Crystal & Symmetry & Case & Theory & Result \\
\hline
Hg3S2Se & Cm & - & revPBE & mean atomic volume 29.2 Å^3/atom \\
SnZnN₂ & P4̄m2 & - & r²SCAN+D3(BJ) & calculated minimum vertical band gap 0.217 eV \\
OsGe & P2₁3 & using the OsSi cell parameters & r2SCAN meta-GGA & calculated minimum vertical band gap 0.542 eV \\
Hg5S3Se2 & R3m & +2% biaxial strain in the (0001) plane, other dimensions held & DFT (PBEsol) & average distance from each atom to its closest neighbor 2.608 angstrom; shortest Se–X distance (X in the first shell) 2.663 angstrom; maximum distance from Se to its first-shell neighbors 2.693 angstrom \\
cubic PbCsBr₃ & - & uniaxial strain ε = -3% along [110] & PBE+D3(BJ) & E_strained − E_unstrained 1.986 meV/atom; uniaxial normal stress (compression negative) -0.504 GPa \\
CuVI₂F & P2/m & using the VCuBr₂F cell parameters & DFT-LDA & highest spin moment of any atom 2.664 Bohr magnetons \\
TiSiC₂ & P3m1 & - & PET-OMat-S (machine-learned potential) & second-order elastic constant C44 47.14 GPa; Voigt-Reuss-Hill Poisson ratio ν_VRH 0.305; longitudinal wave speed cL in a polycrystal 8.946 km/s; speed of sound (shear waves, polycrystal) 4.742 km/s; θD from elastic constants 691.9 K \\
ZrBaO₃ & P4mm & under an applied pressure of 8 GPa & PET-OMAD-S+D3(BJ) (machine-learned potential) & lowest zone-centre optic mode frequency (negative when imaginary) 116.9 1/cm \\
FeTi₄S₈ & F4̄3m & - & DFT (PBEsol) & magnetization M 0.20 μB per atom \\
NiRuPd₂Ge₂ & P6̄m2 & - & DFT (PBEsol) & mean atomic volume 13.6 Å^3/atom \\
ordered BaZr₀.₅Ti₀.₅O₃ & P4/mmm & uniaxial strain ε = -0.8% along [001] & rigid-ion Morse (force field) & E_strained − E_unstrained 0.709 meV/atom; uniaxial normal stress (compression negative) -2.097 GPa \\
MoVSe₃Te & P3m1 & - & r2SCAN meta-GGA & electronic DOS in a window of about ±0.2 eV centered on the Fermi energy 0.157 states/eV per atom; spin polarisation in the vicinity of the Fermi level 27.78 %; highest spin moment of any atom 1.203 Bohr magnetons \\
TaScO₄ & P4̄m2 & under an applied pressure of 10 GPa & DFT-LDA & a-axis length 3.411 angstrom; unit-cell edge length c 4.969 angstrom; calculated density 8.329 g/cc; (V − V0)/V0 -4.139 % \\
NbSSe & R3m & using the MoSSe cell parameters & optB88-vdW & bulk modulus B0 60 GPa \\
Mg2SnSiO6 & R3 & - & PBE+D3(BJ) & lowest zone-centre optic mode frequency (negative when imaginary) 193.8 1/cm \\
Sn3C2Ge & I-4m2 & - & PET-MAD-S 1.6 (machine-learned potential) & lowest zone-centre optic mode frequency (negative when imaginary) 70.77 1/cm \\